Calculations on Ca2Rh3Zn (R-3m) with DFT-PBEsol yield a ρλ figure of merit for basal-plane transport of 14.13 10⁻¹⁶ Ω m², a bulk resistivity × MFP, c direction of 34.83 10⁻¹⁶ Ω m², a Poisson's ratio ν_H in the Hill approximation of 0.330, a polycrystalline longitudinal sound velocity of 4.958 km/s, a v_t (polycrystal) of 2.496 km/s and a θ_D from elastic constants of 322.3 K. Calculations on TaNi2Ga (P4/mmm) (same cell size and shape as VNi2Ga) with DFT-PBEsol yield a ρλ figure of merit for basal-plane transport of 5.950 10⁻¹⁶ Ω m² and a bulk resistivity × MFP, c direction of 8.804 10⁻¹⁶ Ω m². With DFT-r2SCAN, we obtain for ZrCuAl2 (P4/mmm) a ρλ figure of merit for basal-plane transport of 16.96 10⁻¹⁶ Ω m² and a bulk resistivity × MFP, c direction of 11.03 10⁻¹⁶ Ω m². With DFT-PBEsol, we obtain for SrSnN (P4/nmm) a ρλ figure of merit for basal-plane transport of 15.01 10⁻¹⁶ Ω m², a bulk resistivity × MFP, c direction of 95.82 10⁻¹⁶ Ω m², a Poisson's ratio ν_H in the Hill approximation of 0.244, a polycrystalline longitudinal sound velocity of 4.563 km/s, a v_t (polycrystal) of 2.653 km/s and a θ_D from elastic constants of 319.6 K. With DFT-r2SCAN, we obtain for Pt2Ge (I4/mmm) (on the lattice of Pt2Si) a ρλ figure of merit for basal-plane transport of 17.74 10⁻¹⁶ Ω m² and a bulk resistivity × MFP, c direction of 6.268 10⁻¹⁶ Ω m². With DFT-r2SCAN, we obtain for MgScCu2 (P4/mmm) a ρλ figure of merit for basal-plane transport of 10.14 10⁻¹⁶ Ω m² and a bulk resistivity × MFP, c direction of 7.667 10⁻¹⁶ Ω m². Calculations on CaSc3 (P-6m2) with DFT-r2SCAN yield a ρλ figure of merit for basal-plane transport of 22.17 10⁻¹⁶ Ω m² and a bulk resistivity × MFP, c direction of 34.50 10⁻¹⁶ Ω m². Calculations on YPtP2 (I-4m2) with SOGGA11 yield a ρλ figure of merit for basal-plane transport of 18.77 10⁻¹⁶ Ω m² and a bulk resistivity × MFP, c direction of 13.85 10⁻¹⁶ Ω m². With DFT-PBEsol, we obtain for Ti2Au2C (R-3m) a ρλ figure of merit for basal-plane transport of 25.59 10⁻¹⁶ Ω m², a bulk resistivity × MFP, c direction of 21.85 10⁻¹⁶ Ω m², a Poisson's ratio ν_H in the Hill approximation of 0.325, a polycrystalline longitudinal sound velocity of 4.699 km/s, a v_t (polycrystal) of 2.393 km/s and a θ_D from elastic constants of 329.1 K. With DFT-r2SCAN, we obtain for Pd3Sn (I4/mmm) a ρλ figure of merit for basal-plane transport of 13.45 10⁻¹⁶ Ω m² and a bulk resistivity × MFP, c direction of 8.064 10⁻¹⁶ Ω m². Calculations on Zr2PdAu (P4/mmm) with GAM yield a ρλ figure of merit for basal-plane transport of 6.465 10⁻¹⁶ Ω m² and a bulk resistivity × MFP, c direction of 7.952 10⁻¹⁶ Ω m². Calculations on Au2CuSi (P4/mmm) with DFT-r2SCAN yield a ρλ figure of merit for basal-plane transport of 9.864 10⁻¹⁶ Ω m² and a bulk resistivity × MFP, c direction of 9.785 10⁻¹⁶ Ω m². Calculations on Ca2Ni3Sn (R-3m) with DFT-PBEsol yield a ρλ figure of merit for basal-plane transport of 18.43 10⁻¹⁶ Ω m², a bulk resistivity × MFP, c direction of 8.125 10⁻¹⁶ Ω m², a Poisson's ratio ν_H in the Hill approximation of 0.315, a polycrystalline longitudinal sound velocity of 4.842 km/s, a v_t (polycrystal) of 2.516 km/s and a θ_D from elastic constants of 324.9 K. With DFT-r2SCAN, we obtain for ScCuAg2 (P4mm) a ρλ figure of merit for basal-plane transport of 15.02 10⁻¹⁶ Ω m² and a bulk resistivity × MFP, c direction of 8.964 10⁻¹⁶ Ω m². With DFT-PBEsol, we obtain for AlTi (Cmme) (remark: doubtful: it relaxed to a cell whose proportions differ from the given one's by over 8%) a ρλ figure of merit for basal-plane transport of 10.04 10⁻¹⁶ Ω m² and a bulk resistivity × MFP, c direction of 11.91 10⁻¹⁶ Ω m². Calculations on RuRh2Pt (I4/mmm) with DFT-r2SCAN yield a ρλ figure of merit for basal-plane transport of 4.236 10⁻¹⁶ Ω m² and a bulk resistivity × MFP, c direction of 6.118 10⁻¹⁶ Ω m². Calculations on Ta2AlC (R3m) (same cell size and shape as V2AlC) with DFT-r2SCAN yield a ρλ figure of merit for basal-plane transport of 9.617 10⁻¹⁶ Ω m² and a bulk resistivity × MFP, c direction of 45.15 10⁻¹⁶ Ω m². With DFT-r2SCAN, we obtain for Zr2NbAu (P4/mmm) a ρλ figure of merit for basal-plane transport of 8.071 10⁻¹⁶ Ω m² and a bulk resistivity × MFP, c direction of 10.81 10⁻¹⁶ Ω m². With DFT-r2SCAN, we obtain for HfZrAuZn (P4mm) a ρλ figure of merit for basal-plane transport of 12.33 10⁻¹⁶ Ω m² and a bulk resistivity × MFP, c direction of 19.04 10⁻¹⁶ Ω m². Calculations on VPt (P4/mmm) with DFT-r2SCAN yield a ρλ figure of merit for basal-plane transport of 8.078 10⁻¹⁶ Ω m² and a bulk resistivity × MFP, c direction of 10.44 10⁻¹⁶ Ω m². Calculations on YCd2 (P6/mmm) with DFT-PBEsol yield a ρλ figure of merit for basal-plane transport of 14.94 10⁻¹⁶ Ω m² and a bulk resistivity × MFP, c direction of 7.458 10⁻¹⁶ Ω m². With DFT-r2SCAN, we obtain for alpha-Ta ((111) in-plane biaxial strain of -0.5%) a ρλ figure of merit for basal-plane transport of 4.333 10⁻¹⁶ Ω m², a bulk resistivity × MFP, c direction of 4.295 10⁻¹⁶ Ω m², a strain energy of 0.712 meV/atom and an average in-plane stress (σ_xx + σ_yy)/2 (tensile > 0) of -1.421 GPa. With OFR2, we obtain for Al (Fm-3m) (-3.6% uniaxial strain along [111], other dimensions held) a ρλ figure of merit for basal-plane transport of 5.103 10⁻¹⁶ Ω m² and a bulk resistivity × MFP, c direction of 5.714 10⁻¹⁶ Ω m². Calculations on Rh3Al (I4/mmm) (on the lattice of Ag3Al) with DFT-r2SCAN yield a ρλ figure of merit for basal-plane transport of 22.75 10⁻¹⁶ Ω m² and a bulk resistivity × MFP, c direction of 20.46 10⁻¹⁶ Ω m². With DFT-PBEsol, we obtain for HfTaNbC3 (I4mm) a ρλ figure of merit for basal-plane transport of 9.589 10⁻¹⁶ Ω m², a bulk resistivity × MFP, c direction of 8.610 10⁻¹⁶ Ω m², a Poisson's ratio ν_H in the Hill approximation of 0.211, a polycrystalline longitudinal sound velocity of 7.063 km/s, a v_t (polycrystal) of 4.276 km/s and a θ_D from elastic constants of 626.2 K. With DFT-r2SCAN, we obtain for Ba2CuAg (R3m) a ρλ figure of merit for basal-plane transport of 38.33 10⁻¹⁶ Ω m² and a bulk resistivity × MFP, c direction of 33.87 10⁻¹⁶ Ω m². With DFT-PBEsol, we obtain for Ti2HfSb (P4/mmm) (same cell size and shape as Ti2NbSb) a ρλ figure of merit for basal-plane transport of 11.69 10⁻¹⁶ Ω m² and a bulk resistivity × MFP, c direction of 11.89 10⁻¹⁶ Ω m². Calculations on RuPt (P-3m1) (same cell size and shape as RuNi) with DFT-r2SCAN yield a ρλ figure of merit for basal-plane transport of 4.543 10⁻¹⁶ Ω m² and a bulk resistivity × MFP, c direction of 5.356 10⁻¹⁶ Ω m². With DFT-PBEsol, we obtain for ZrGaAl (P4/nmm) a ρλ figure of merit for basal-plane transport of 19.19 10⁻¹⁶ Ω m², a bulk resistivity × MFP, c direction of 14.58 10⁻¹⁶ Ω m², a Poisson's ratio ν_H in the Hill approximation of 0.272, a polycrystalline longitudinal sound velocity of 5.759 km/s, a v_t (polycrystal) of 3.224 km/s and a θ_D from elastic constants of 411.1 K. Calculations on YZnP (P-6m2) with DFT-PBEsol yield a ρλ figure of merit for basal-plane transport of 70.97 10⁻¹⁶ Ω m², a bulk resistivity × MFP, c direction of 56.21 10⁻¹⁶ Ω m², a Poisson's ratio ν_H in the Hill approximation of 0.257, a polycrystalline longitudinal sound velocity of 5.487 km/s, a v_t (polycrystal) of 3.139 km/s and a θ_D from elastic constants of 397.8 K. With DFT-r2SCAN, we obtain for Ti2NiGa (P4/mmm) a ρλ figure of merit for basal-plane transport of 9.623 10⁻¹⁶ Ω m². With DFT-PBEsol, we obtain for TiRh2NiB (P4/mmm) a ρλ figure of merit for basal-plane transport of 10.37 10⁻¹⁶ Ω m² and a bulk resistivity × MFP, c direction of 9.486 10⁻¹⁶ Ω m².